First-principles data

- Ta2NbRu3 (P4/mmm), (110) surface, 6.4 Å film: GGA-PBEsol electronic DOS in a window of about ±0.2 eV centered on the Fermi energy 0.751 states/eV per atom
- arsenopyrite-type FeSbS(010), film thickness 5.8 Å: GGA-PBEsol (remark: doubtful) surface energy σ 1.2 J/m2
- 3C-AlN: GGA-PBEsol G_Hill 118.7 GPa, Hill Young's modulus EH 297.4 GPa, C11 286.1 GPa, C12 157.5 GPa, C44 178.8 GPa, Poisson's ratio (Voigt–Reuss–Hill average) 0.253 [experiment: AlN (P63mc): shear modulus = 128 GPa (isotropic average), Young's modulus = 300 GPa (ceramic, 95% purity, zero open porosity), Poisson's ratio = 0.25 (ceramic, 298 K)]
- VMoN2 (P63/mmc), neutral V-on-Mo antisite, 32-atom cell, from the pure elements: r²SCAN (remark: doubtful: it includes the strain energy of another functional's geometry) ΔEf -1.3 eV
- ZnCuAl4O8 (F-43m): SevenNet-0 (machine-learned potential) compression modulus 183 GPa
- indium tin sulfide In4SnS8 (#160), P_S (next to 2 In and 1 Sn), 1/16 substitution: LDA net spin magnetization integrated over the cell 1 μ_B, max. atomic spin moment ms 0.251 μ_B
- rock-salt NaBr (Fm-3m), (001) surface, 15.1 Å film: r²SCAN theoretical band-gap energy 5.0 eV [experiment: bulk NaBr (NaCl structure, Fm-3m): band gap = 7.5 eV (approximate value)]
- MoVS3Se (P3m1), neutral V vacancy, 24-atom cell, from the pure elements: PET-OMat-S (machine-learned potential) (remark: doubtful: it includes the strain energy of another functional's geometry) ΔEf 5.3 eV